Compound & Space group & System & Functional & Remark & p contribution to the site's PAW-sphere spin magnetisation [electrons] \\
\hline
rutile (titanium dioxide) & - & Cu_Ti center, charge +2, spin 5/2, about C1 symmetry, nucleus: O with 1 Cu at 1.97 Å and 2 Ti at 2.13 to 2.16 Å, 1.97 Å from the atom with the most spin, mean of 3 alike & HSE06 & a lower, rearranged state exists & 0.830 \\
monoclinic HfO2 & P21/c & P on O's site, charge 0, spin 1/2, on the O site with 3 Hf at a mean 2.08 Å, about C1 symmetry, nucleus: O with 3 Hf at 2.02 to 2.25 Å, 2.63 Å from the atom with the most spin & HSE06 & this charge is never the stable one & 0.049 \\
alpha-quartz SiO2 & P3221 & vacancy of O next to interstitial H, charge 0, spin 1/2, about C1 symmetry, nucleus: O with 2 Si at 1.61 to 1.62 Å, 1.62 Å from the atom with the most spin & HSE06 & this charge is never the stable one & 0.056 \\
β-Si3N4 & P63/m & vacancy of Si, charge -1, spin 1/2, about C1 symmetry, nucleus: N with 2 Si at 1.69 Å, with the most spin & HSE06 & - & 0.510 \\
HZO (HfZrO4) & #7 & Si_Hf center, polar orthorhombic phase, Hf and Zr in alternate (001) planes, charge +1, spin 1/2, about C1 symmetry, nucleus: O with 1 Si at 1.62 Å, 1 Zr at 2.33 Å and 1 Hf at 2.35 Å, 2.95 Å from the atom with the most spin & HSE06 & - & 0.011 \\
hafnium silicate (HfSiO4) & #141 & P_Si center, charge -2, spin 1/2, about C1 symmetry, nucleus: O with 1 Si at 1.66 Å and 2 Hf at 2.06 to 2.30 Å, 2.88 Å from the atom with the most spin & HSE06 & this charge is never the stable one & 0.008 \\
wurtzite aluminum nitride & #186 & Ge_N center, charge +1, spin 1, about Cs symmetry, nucleus: N with 4 Al at 1.88 to 1.91 Å, 3.24 Å from the atom with the most spin & HSE06 & - & 0.032 \\
monoclinic ZrO2 & P21/c & interstitial C, charge +3, spin 1/2, about C1 symmetry, nucleus: O with 1 C at 1.39 Å and 3 Zr at 2.26 to 2.32 Å, 1.39 Å from the atom with the most spin & HSE06 & this charge is never the stable one & 0.051 \\